- Sc5HfTi2N8 [P2/m]: r2SCAN, from the optical spectrum free-carrier plasma energy 4.34 eV
- FeCoSi2 [R3], (21-31) surface: r²SCAN E_surf 2.33 J m⁻²
- SnZn₂As₂I₂ [No. 115]: DD-r2SCANH with spin-orbit coupling difference between the lowest direct and fundamental band gaps (E_dir − Eg) in DD-r2SCANH 0.00 eV
- Al₃Ni₂Si [No. 115]: r²SCAN cell volume per atom 14.3 Å³ per atom
- Ge₅P₆ [No. 11]: HSE06 formation energy from the elements 0.00 eV per atom
- ZnCuLaAs₂ [No. 156], (0001)-oriented surface: r²SCAN (remark: may be polar) E_surf 0.64 J m⁻²
- ordered In₂Te₃.₅Se₁.₅ [No. 6]: G0W0 from r2SCAN (with r2SCAN's spin-orbit coupling added) calculated G0W0+SOC direct band gap 1.81 eV, calculated offset of the smallest direct gap above the band gap in G0W0 with SOC 0.04 eV
- Cd₃Mg₅Ag₂I₁₈ [No. 150]: self-consistent phonons (a learned potential corrected by r2SCAN+rVV10, on DFT's structure as the potential relaxed it when warm) vibrational free energy at room temperature from SCPH with an r2SCAN-corrected potential -69.6 meV atom⁻¹, anharmonicity score σ^A at room temperature from SCPH using an r2SCAN+rVV10-corrected MLIP 0.36